{"compound": "CsCdP", "space_group": "P6_3/mmc", "method": "PBEsol+D3(BJ)", "B0 [GPa]": 36}
{"compound": "VMnF6", "space_group": "R-3", "method": "PET-OMat-S (machine-learned potential)", "remark": "not the ground state", "B0 [GPa]": 12}
{"compound": "W5Nb3", "space_group": "Pm", "method": "PBEsol", "B0 [GPa]": 259}
{"compound": "CsPdCl3", "space_group": "C2/m", "method": "PBEsol", "B0 [GPa]": 9}
{"compound": "NbMoRh2Pt2Zn2", "space_group": "C222", "method": "SevenNet-l3i5 (machine-learned potential)", "B0 [GPa]": 190}
{"compound": "Lu2Pd2Si", "space_group": "Immm", "method": "PET-OMAD-S (machine-learned potential)", "B0 [GPa]": 113}
{"compound": "CsLu2F7", "space_group": "Cmmm", "method": "PBEsol", "B0 [GPa]": 69}
{"compound": "ordered Ti0.5Zr0.5Cu", "space_group": "P4mm", "method": "PBEsol", "B0 [GPa]": 136}
{"compound": "BaAl4Ge2Si", "space_group": "P4/mmm", "method": "SevenNet-l3i5 (machine-learned potential)", "remark": "doubtful: it relaxed to a cell whose proportions differ from the given one's by over 8%", "B0 [GPa]": 37}
{"compound": "CsTl2NbSe4", "space_group": "I-42m", "method": "PBEsol", "B0 [GPa]": 19}
{"compound": "ordered Hg0.5Zn0.5Se", "space_group": "Pmc2_1", "method": "PBEsol", "B0 [GPa]": 57}
{"compound": "KLaSrF6", "space_group": "P3", "method": "PBEsol", "B0 [GPa]": 61}
{"compound": "Rh5Ru", "space_group": "P4/mmm", "method": "PET-OMAD-S (machine-learned potential)", "B0 [GPa]": 283}
{"compound": "PdMn7", "space_group": "Fm-3m", "method": "HSE06", "remark": "doubtful", "B0 [GPa]": 54}
{"compound": "Zr3GaC", "space_group": "Pm-3m", "method": "HSE03", "B0 [GPa]": 146}
{"compound": "Rb2CaCl4", "space_group": "I4/mmm", "method": "PET-MAD-S 1.6 (machine-learned potential)", "B0 [GPa]": 20}
{"compound": "SrH2PbO2Br2", "space_group": "Cm", "method": "MACE-MPA-0+D3(BJ) (machine-learned potential)", "B0 [GPa]": 31}
{"compound": "VPd2Ag", "space_group": "Fmmm", "method": "PBEsol", "B0 [GPa]": 179}
{"compound": "BaSr2Zn3O6", "space_group": "C2", "method": "PBEsol", "B0 [GPa]": 97}
{"compound": "ordered AlAs0.75Sb0.25", "space_group": "Amm2", "method": "PET-MAD-S 1.6 (machine-learned potential)", "B0 [GPa]": 62}
{"compound": "NiPd2Zn", "space_group": "Fm-3m", "method": "PBEsol", "B0 [GPa]": 186}
{"compound": "LuBiV2O8", "space_group": "I-4m2", "method": "PBEsol", "B0 [GPa]": 133}
{"compound": "MgZnZr2Bi2", "space_group": "Imma", "method": "PET-OMAD-S (machine-learned potential)", "B0 [GPa]": 58}
{"compound": "SrLuAgSe3", "space_group": "Cmcm", "method": "PBEsol", "B0 [GPa]": 52}